Simulation summary

(100)-oriented Fe2Pd8Sb surface in C2/m, 13.3 Å film by HSE03 -> calculated E_g 0.0 eV
ZnWSe4 in Pnc2 by PET-OMat-S (machine-learned potential) -> formation enthalpy -0.2 eV atom⁻¹
Ti7AgC8 in P4/mmm, far pair by BLYP -> density of states within about 0.4 eV of the Fermi energy 0.239 states/eV per atom
pyrochlore In2Si2O7, Cd-on-In substitution, 1 in 8 by r2SCAN meta-GGA -> calculated largest gap near E_F 2.672 eV, calculated HOMO-LUMO energy gap ΔE_HL 0.000 eV
IrRhZnGa in F-43m, Pd-on-Ir substitution, 12.5% Pd by DFT (PBEsol) -> density of states within about 0.4 eV of the Fermi energy 0.274 states/eV per atom
(10-10)-oriented Na3Ba3AsSb2 surface in P-62m, 7.2 Å film by BEEF-vdW -> conduction band minimum below the vacuum level 2.9 eV
Cu4C4N4Se3S in R3m by HISS+SOC -> direction-averaged hole mass m_h (harmonic mean) 0.557 m0
CuZrI6 in C2, neutral I vacancy (next to 1 Zr), 32-atom cell by r2SCAN+D3(BJ) -> net μ_spin per cell 2.975 μB, maximum atom-resolved spin moment 0.352 μB